Computed values

At the r2SCAN meta-GGA level, BaPaTiTaO₆ in P4/mmm shows a theoretical minimum direct energy gap of 0.21 eV. According to r2SCAN meta-GGA, CuHfF₆ in I4/mmm has a highest magnetic moment on any atom of 0.82 μ_B, a saturation magnetization of 0.09 T and a ferromagnetic stabilization energy relative to the lowest competing magnetic order of 0.0 meV per magnetic atom.